ZnAlON (space group P3m1, no. 156)
functional: DFT-r2SCAN
bulk modulus K: 181 GPa

LiMg4Au3Al4O12 (space group C2/m)
functional: an independent-particle absorption spectrum (r²SCAN, shifted to HSE06's gap)
theoretical absorption onset offset E_onset − E_g: 0.85 eV
double refraction for 589 nm light: 0.484
refractive index at a wavelength of 589 nm: 2.39

intermetallic TiNb5Sn2 (space group P-4m2, no. 115)
functional: DFT-r2SCAN
formation energy from the elements: -0.2 eV atom⁻¹

Tl2Ta2Si3O12 (space group P213, no. 198)
functional: DFT-HSE06
theoretical band gap: 5.5 eV

Ca2AsSe (space group R-3m, no. 166)
functional: DFT-r2SCAN
remark: the magnetic order is undecided
magnetization M: 0.1 μB per atom

palladium gallium iodide Pd5GaI2 (space group I4/mmm, no. 139)
functional: Meep, on r²SCAN
wire-grid extinction ratio (ER) at λ = 193 nm: 26.5 dB
transmission of the wire grid at 193 nm: 29 %

Pd6ZnBi (space group P4/mmm)
functional: the Boltzmann equation for a metal (r²SCAN, scaled by Ziman's formula, with PBEsol's spin-orbit correction)
Ziman resistivity ρ_e-ph at T = 77 K (r²SCAN plus SOC correction, if any): 7.33 μΩ cm

sodium barium niobium oxide Na2BaNb4O8 (space group P63/mmc, no. 194)
functional: r²SCAN+rVV10
theoretical Kane energy parameter of the lowest vertical band-to-band transition: 0.03 eV

rhombohedral copper scandium oxide, temperature: 300
functional: DFT-r2SCAN
four-phonon contribution to the total scattering rate of heat-carrying phonons at 300 K (BTE, r2SCAN): 17.4 %
phonon mean free path at which the normalized cumulative κ_L reaches 0.5 (BTE with r2SCAN, T = 300 K): 76.2 nm
relative increase in r²SCAN κ_lat at T = 300 K on removing phonon-isotope scattering: 2.1 %

zinc nickel oxide Zn3NiO4 (space group Cm, no. 8)
functional: r²SCAN+U
cell volume per atom: 12 Å³ per atom

intermetallic TiW2Tc (space group Pmma, no. 51)
functional: DFT-r2SCAN
rigidity modulus: 122 GPa
Young's modulus: 317 GPa

intermetallic Mg2PtAg (space group Fm-3m, no. 225)
functional: r²SCAN+rVV10
bulk modulus K: 104 GPa